* SrPtWO6 in P312, (11-20) surface, 10.5 Å film: HSE06 mean nearest-neighbour (NN) spacing 1.913 Å, slab thickness d between the centres of the outermost atoms 10.25 Å, shortest nearest-neighbor distance 1.737 Å
* CuInSn2 in P4/mmm, neutral point defect V_In, pure-element reservoirs, 32-atom supercell: r2SCAN+D3(BJ) formation enthalpy 0.17 eV
* HfTiInN in P-3m1, Zr substituting for Ti, 1 in 8: r2SCAN substitution energy E_sub 0.09 eV
* CoCu in R-3m, (11-20) slab, 7.4 Å thick film: HSE06 density of electronic states g(E) within roughly 0.2 eV on either side of the Fermi level 0.253 states/eV per atom, spin polarization P close to the Fermi level 7.41 %, maximum local spin moment 2.172 μ_B
* TaVMoC2 in R3m: MACE-MPA-0 (machine-learned potential) (remark: without LO-TO splitting) highest Γ-point phonon frequency 626 1/cm
* La2Ir4CuAs3 in P-4m2: r2SCAN density of electronic states g(E) within roughly 0.4 eV on either side of the Fermi level 0.397 states/eV per atom
* CrRh3 in P-6m2, (11-20) surface, 8.0 Å film: HSE06 calculated band gap E_g 0.00 eV
* InGa7Se4S4 in Pm, point defect Bi_Se (site 3 of 4), on 1 of 8 sublattice sites: r2SCAN+D3(BJ) unit cell dimension a 6.487 Å, cell length b 3.698 Å, c-axis lattice parameter 16.08 Å, mean dopant-site bond length (CN = 3) 2.703 Å, atomic volume change ΔΩ/Ω_0 1.813 %
* half-Heusler CePtBi, (110) slab, 9.6 Å thick film: MS1 density of electronic states g(E) within roughly 0.2 eV on either side of the Fermi level 1.149 states/eV per atom, spin polarization P close to the Fermi level 92.77 %, maximum local spin moment 0.917 μ_B
* In3Ga2N5 in Cm: HSE06 calculated widest band gap in the vicinity of the Fermi level 1.004 eV, calculated E_LUMO − E_HOMO 1.004 eV
* In2Ga3P5 in I-4m2: PET-OMat-S (machine-learned potential) volume per atom 23.0 A^3/atom
* LaSc2In3 in P4/mmm, (101) slab, 10.3 Å thick film: LDA (remark: doubtful: it includes the strain energy of another functional's geometry) specific surface energy 1.25 J/m2